formula; space group; system; method; result
(101) Nb2Ta5 surface; I4/mmm; 9.7 Å thick layer; GGA-PBEsol; D(E) averaged from about 0.2 eV below to about 0.2 eV above E_F 1.068 states/eV per atom
Ta2RuCoSi2; R-3m; (11-20) surface, 3.9 Å film; GGA-PBEsol; D(E) averaged from about 0.2 eV below to about 0.2 eV above E_F 1.075 states/eV per atom
(110) CuRu2Ti3 surface; P4/mmm; 8.6 Å thick layer; r²SCAN; D(E) averaged from about 0.2 eV below to about 0.2 eV above E_F 0.825 states/eV per atom
InGaAsSb; P4mm; (110) surface, 10.8 Å film; r²SCAN; D(E) averaged from about 0.2 eV below to about 0.2 eV above E_F 0.236 states/eV per atom
Ir5Rh4; Immm; -; GGA-PBEsol; "D(E) averaged from about 0.2 eV below to about 0.2 eV above E_F 1.031 states/eV per atom; Hill shear modulus 211.8 GPa; aggregate Young's modulus Y (VRH) 528.1 GPa; Voigt-Reuss-Hill Poisson ratio ν_VRH 0.246; polycrystalline longitudinal elastic wave velocity v_l 5.858 km/s; aggregate shear-wave velocity V_S 3.398 km/s"
MnRhZr2; -; slab model of the (110) surface, ≈11-Å-thick layer; optB88-vdW; "D(E) averaged from about 0.2 eV below to about 0.2 eV above E_F 0.786 states/eV per atom; spin polarization P close to the Fermi level -41.90 %; highest spin moment of any atom 2.194 Bohr magnetons"
(11-20) AuSb surface; R-3m; 8.2 Å thick layer; MVS; D(E) averaged from about 0.2 eV below to about 0.2 eV above E_F 0.324 states/eV per atom
Pt5Ni4Cu; P4/mmm; (110) surface, 7.6 Å film; GGA-PBEsol; "D(E) averaged from about 0.2 eV below to about 0.2 eV above E_F 1.535 states/eV per atom; spin polarization P close to the Fermi level -45.95 %; highest spin moment of any atom 0.767 Bohr magnetons"
(110) CaPb surface; P4/mmm; 5.0 Å thick layer; r²SCAN; D(E) averaged from about 0.2 eV below to about 0.2 eV above E_F 0.504 states/eV per atom
Ca2Pd3Sc; -; slab model of the (101) surface, around 10 Å in thickness, indices relative to the ordered structure's axes; HSE; D(E) averaged from about 0.2 eV below to about 0.2 eV above E_F 0.459 states/eV per atom
(001) P2Ru4Y surface; P42/mnm; 7.5 Å thick layer; r²SCAN; D(E) averaged from about 0.2 eV below to about 0.2 eV above E_F 0.990 states/eV per atom
PSiTa; -; slab model of the (100) surface, ~8 Å thick, indexed on the ordered crystal's axes, outermost Ta replaced by V; DFT-LDA; "D(E) averaged from about 0.2 eV below to about 0.2 eV above E_F 0.577 states/eV per atom; highest spin moment of any atom 0.000 Bohr magnetons"
HfCu2In; -; (110) film, about 9 Å thick, with Ni for the outermost Cu; HSE; D(E) averaged from about 0.2 eV below to about 0.2 eV above E_F 0.475 states/eV per atom
CuInSn; R-3m; (11-20) surface, 8.9 Å film; vdW-DF-cx; D(E) averaged from about 0.2 eV below to about 0.2 eV above E_F 0.345 states/eV per atom
V3AsN; Cmcm; (110) surface, 8.8 Å film; HSEsol; D(E) averaged from about 0.2 eV below to about 0.2 eV above E_F 0.420 states/eV per atom
LaPdAuGe2; P4/nmm; (100) surface, 8.8 Å film; N12; D(E) averaged from about 0.2 eV below to about 0.2 eV above E_F 0.682 states/eV per atom